Simulation summary

With r2SCAN+rVV10, we obtain for a slab model of the orthorhombic Pca21 Hf0.5Zr0.5O2 (101) surface (free-standing, 8 cation layers) (c-axis polarization, plane-by-plane Hf/Zr alternation, top and bottom each with 1 × (2 Cl in place of one O) per 37 Å² cell) (remark: not checked against measurements; it may have no barrier to the lower form; only metastable) an effective coordination number in cation layer 1, counted from the positively polarized surface of 5.5, an effective coordination number in cation layer 2, counted from the positively polarized surface of 6.0, an effective coordination number in cation layer 3, counted from the positively polarized surface of 6.6, an effective coordination number in cation layer 4, counted from the positively polarized surface of 6.3, an effective coordination number in cation layer 5, counted from the positively polarized surface of 6.3 and an effective coordination number in cation layer 6, counted from the positively polarized surface of 6.5. With r2SCAN+rVV10, we obtain for the 6-cation-layer free-standing (0001) slab of hexagonal wurtzite ZnO (P63mc) ((2×2) surface cell of 36 Å², Cl⁻ added to the positive face and H⁺ to the negative face, 4 of each) (remark: not checked against measurements) an effective coordination number in cation layer 1, counted from the positively polarized surface of 4.1, an effective coordination number in cation layer 2, counted from the positively polarized surface of 4.0, an effective coordination number in cation layer 3, counted from the positively polarized surface of 4.0, an effective coordination number in cation layer 4, counted from the positively polarized surface of 4.0, an effective coordination number in cation layer 5, counted from the positively polarized surface of 4.0 and an effective coordination number in cation layer 6, counted from the positively polarized surface of 3.1.